Simulation summary

Li2TlInI4 (P2/m, #10) by GGA-PBEsol (remark: without LO-TO splitting) => maximum zone-center phonon frequency (no LO-TO splitting) 212 cm^-1
rocksalt ZnO (Fm-3m, #225), +0.75% [001] uniaxial strain by r2SCAN meta-GGA => calculated min. direct gap 2.866 eV; vs observed: unstrained ZnO (wurtzite, P63mc): band gap = 3.35 eV (300 K, direct)
Cd5ZnTe3SSe2 (Cm, #8) by HSE06 hybrid DFT => mixing enthalpy with respect to Cm Cd5ZnS4Se2 and Cm Cd5ZnTe4Se2 10.32 meV atom⁻¹
MgCdAl4O8 (F-43m, #216) by HISS => calculated min. direct gap 6.458 eV
ZrS2 (R-3m, #166), -3% equibiaxial strain in (0001) by vdW-DF2 => V/N 24.2 Å^3/atom
BaMg2P2O8 (R-3) by SevenNet-0 (machine-learned potential) (remark: without LO-TO splitting) => maximum zone-center phonon frequency (no LO-TO splitting) 1125 cm^-1
BaZrN2 (P4/nmm) by PBEsol on HSE06 bands+SOC => orientation-averaged electron mobility at 300 K 82.16 cm2/V·s, electron mobility perpendicular to the c axis at 300 K 123.2 cm2/V·s, c-axis electron mobility μ_n (300 K) 0.111 cm2/V·s, 300 K hole mobility μ_p, avg. over crystal directions 45.90 cm2/V·s, μ_h,ab (300 K) 62.31 cm2/V·s, c-axis μ_p at 300 K 13.09 cm2/V·s
MgMo4AlC2 (P-6m2, #187) by GGA-PBEsol => elastic stiffness coefficient c33 281.2 GPa, elastic stiffness coefficient c44 119.0 GPa, Poisson's ratio (Voigt–Reuss–Hill average) 0.230, isotropic aggregate V_P 6.784 km/s, aggregate shear-wave velocity V_S 4.018 km/s, θ_D from the mean sound velocity 555.5 K
MgCd7SSe7 (P3m1, #156) by r2SCAN meta-GGA (remark: without LO-TO splitting) => maximum zone-center phonon frequency (no LO-TO splitting) 305 cm^-1
Mg2CdZn2Se5 (R3m, #160), under biaxial strain of +1.5% in the (0001) plane, other dimensions fixed by DD-r²SCANH => calculated band gap E_g 2.70 eV
BaCuSn3 (I4mm, #107), +1% equibiaxial strain in (100) by HSE06 hybrid DFT => calculated band gap E_g 0.00 eV
Ni2CuIn (P4/mmm, #123), constrained to the Pd2CuIn lattice by DFT-LDA => near-Fermi-level density of states (DOS, window half-width ≈ 0.2 eV) 0.402 states/eV per atom, mean Fermi speed 3.847 10⁵ m/s, largest on-site spin moment 0.000 μ_B